Task: estimate the r2SCAN+rVV10 result for the niobium nickel phosphide NbNi4P16 in C2/c.
Answer: density 4.45 g/cm³, energy above competing phases -6 meV/atom, cohesive energy 4.34 eV/atom and states at Fermi level 0.30 per eV per atom

Q: What does r2SCAN with the gap of HSE06, with independent particles give for DyTaON2 in Pna21?
A: The film's extinction coefficient k at 193 nm is 1.49 and the film's refractive index n at 193 nm is 2.42.

Task: estimate the r2SCAN meta-GGA result for the (001) surface of Sr3CaB8O16 in P2.
Answer: surface energy 0.4 J/m2

Q: What does r2SCANh give for Hf2(CN2)F6 in P42/mcm?
A: The calculated least direct gap is 3.92 eV, the calculated band gap with spin-orbit coupling is 3.90 eV, the density is 4.94 g/cm³ and the energy above competing phases is 112 meV/atom.